Calculated properties

Compound & Space group & Theory & Remark & Enthalpy of formation [eV per atom] \\
\hline
orthorhombic LaScInN$_{3}$ & #44 & r²SCAN+rVV10 & - & -1.20 \\
tetragonal CaAl$_{2}$Se$_{4}$ & #121 & DFT (LDA) & doubtful: it includes the strain energy of another functional's geometry & -1.07 \\
tetragonal Ti$_{3}$NbMoGe$_{3}$ & #99 & SevenNet-l3i5 (machine-learned potential) & doubtful: it relaxed to a cell whose proportions differ from the given one's by over 8% & -0.31 \\
IrSi2 & I4/mcm & DFT (LDA) & doubtful: it includes the strain energy of another functional's geometry & -0.42 \\
ZrTiSi2 & P21/m & hybrid DFT (HSE06) & - & -0.90 \\
tetragonal HfMoN & #129 & optB88-vdW & - & -1.40 \\
hexagonal Ta$_{3}$AlB$_{8}$ & #191 & PET-OMAD-S (machine-learned potential) & - & -0.55 \\
trigonal Cd$_{3}$Hg$_{3}$Se$_{5}$Te & #156 & r²SCAN+SOC & doubtful: it includes the strain energy of another functional's geometry & -0.49 \\
cubic Cs$_{2}$ZnSnCl$_{6}$ & #225 & hybrid DFT (HSE06) & - & -1.54 \\
WMo5Al2 & P-4m2 & SOGGA11 & - & -0.24 \\
rhombohedral Ta$_{3}$NbTe$_{8}$ & #166 & HSE06+D3(BJ) & - & -0.43 \\
tetragonal Cd$_{4}$SeTe$_{3}$ & #123 & DFT (LDA) & - & -0.28 \\
hexagonal Ta$_{3}$C$_{2}$As & #194 & hybrid DFT (HSE06) & - & -0.67 \\
trigonal HfTaGaC & #164 & hybrid DFT (HSE06) & - & -0.75 \\
LaFeCo2 & R-3m & DFT-PBEsol & - & 0.00 \\
triclinic SrCaI$_{2}$Br$_{2}$ & #2 & SevenNet-0 (machine-learned potential) & - & -1.99 \\